Calculated properties

The (1 1 0) surface plane of AgCu2Al [No. 99] (film 8.7 angstroms in thickness) was studied in PBEsol, where its work function equals 4.75 eV.
The (11-20) surface plane of K2MgCoH6 [No. 164] (film 8.6 angstroms in thickness) was studied in PBEsol, where its work function equals 2.47 eV.
The (1 1 0) surface plane of Ta5Pt [No. 12] (film 12.7 angstroms in thickness) was studied in r2SCAN, where its work function equals 3.73 eV.
Within N12-SX, the (11-20) surface of ScInAl [P-6m2] (7.0 Å film) is found to have a work function of 4.11 eV.
Within r2SCAN, a film with its surfaces parallel to the (110) planes of Y3Pt2Ni (approx. thickness: 12 Å, orientation: {110} (parent cubic basis), substitution: Co for outermost Pt) is found to have a work function of 3.31 eV.
Within r2SCAN, the (10-10) surface plane of CoPt2Cu [No. 166] (film 7.8 angstroms in thickness) is found to have a work function of 5.05 eV.
The (10-10) surface plane of Sc4Zn3Si [No. 166] (film 4.0 angstroms in thickness) was studied in r²SCAN+D3(BJ), where its work function equals 3.49 eV.
The (010) surface of Mg7Zn2Al2 [C2/m] (8.2 Å film) was studied in PBEsol, where its work function equals 3.53 eV.
Within r2SCAN, the (1 1 0) surface plane of Ag4CuZn5 [No. 123] (film 8.4 angstroms in thickness) is found to have a work function of 4.47 eV.
Within HSE06, the (10-10) surface plane of Hf3AuCu2Zn3 [No. 189] (film 6.0 angstroms in thickness) is found to have a work function of 3.86 eV.
Within r²SCAN+rVV10, the (1 0 0) surface plane of α-Sr2VO4 (film 5.7 angstroms in thickness) is found to have a work function of 2.40 eV.
Within HSE06, the (1 0 1) surface plane of Pt2Ni3Al5 [No. 123] (film 5.8 angstroms in thickness) is found to have a work function of 4.18 eV.
When AlSb (zincblende, F-43m) is measured, the work function is 4.86 eV. Within WC, the (010) surface of AlSb [Cm] (8.0 Å film) is found to have a work function of 4.27 eV.
Within r2SCAN, the (11-20) surface plane of BaRh2Zn [No. 166] (film 11.1 angstroms in thickness) is found to have a work function of 3.25 eV.
The (1 0 1) surface plane of hafnium diantimonide (HfSb2) [No. 140] (film 9.0 angstroms in thickness) was studied in PBEsol, where its work function equals 4.75 eV.
Within LDA, the (1 1 0) surface plane of YRhGe [No. 62] (film 9.1 angstroms in thickness) is found to have a work function of 3.89 eV.
The (010) surface of NbVSb4 [Cm] (5.4 Å film) was studied in vdW-DF2, where its work function equals 4.34 eV.
The (10-10) surface plane of ScHfP2 [No. 166] (film 4.2 angstroms in thickness) was studied in PBEsol, where its work function equals 4.04 eV.
Within PBEsol, the (100) surface of RuPt4Pd3 [I4/mmm] (3.9 Å film) is found to have a work function of 5.53 eV.
The (110) surface of MgScZr2 [Pmm2] (10.3 Å film) was studied in HISS, where its work function equals 3.94 eV.
The (1 1 0) surface plane of TiTaWAl [No. 99] (film 4.6 angstroms in thickness) was studied in LDA, where its work function equals 5.00 eV.
Within r2SCAN, the (0 0 1) surface plane of Pd5AuAl6 [No. 10] (film 6.5 angstroms in thickness) is found to have a work function of 4.73 eV.
The (11-20) surface plane of Ti3MoC4 [No. 166] (film 7.6 angstroms in thickness) was studied in PBEsol, where its work function equals 4.08 eV.
The (1 1 0) surface plane of CaLa2Ni2 [No. 65] (film 12.1 angstroms in thickness) was studied in r2SCAN, where its work function equals 2.56 eV.